1. TiH2 on SiGe(110): r2SCAN with HSE06 band edges (remark: this method failed its lab check) E_c − E_F at the interface 0.55 eV, E_F − E_v at the interface 0.48 eV
2. Pm-3m SrZrO3(100) with an I4_1/amd YSi2(001) overlayer: r2SCAN+rVV10 with HSE06 band edges (remark: this method failed a lab check: a barrier's change between two metals on one substrate) E_c − E_F at the interface 1.88 eV, E_F − E_v at the interface 2.97 eV
3. R-3c Ga2O3(0001) with a Fm-3m Co(111) overlayer: r2SCAN+rVV10 with HSE06 band edges (remark: this method failed a lab check: a barrier's change between two metals on one substrate) E_c − E_F at the interface 1.74 eV, E_F − E_v at the interface 2.90 eV
4. F-43m ZnS(110) with a Fd-3m HfMo2(110) overlayer: r2SCAN+rVV10 with HSE06 band edges (remark: this method failed a lab check: a barrier's change between two metals on one substrate) E_c − E_F at the interface 0.78 eV, E_F − E_v at the interface 2.63 eV
5. Ir(001) on top of orthorhombic perovskite-structured LaScO3(100): r2SCAN+rVV10 with HSE06 band edges E_c − E_F at the interface 2.66 eV
6. LaGa2/β-Ga2O3(100) Schottky junction: r2SCAN with HSE06 band edges (remark: this method failed its lab check) E_c − E_F at the interface 0.09 eV, E_F − E_v at the interface 4.09 eV
7. TiN(100) contact to 1L ZrS3: r2SCAN+rVV10 with HSE06 band edges (remark: the sheet didn't stay whole; this method failed a lab check: a barrier's change between two contacts, against spectra) E_c − E_F at the interface 0.525 eV, E_F − E_v at the interface 1.499 eV
8. Cu(001) on top of β-YF3-structured YF3(010): r2SCAN+rVV10 with HSE06 band edges E_c − E_F at the interface 3.64 eV